First-principles data

* SnSi2O6 in C222, C222 order with 33% unlike pairs: SevenNet-0 (machine-learned potential) configurational energy relative to the ordered C222 structure containing 67% unlike pairs 24.05 meV per atom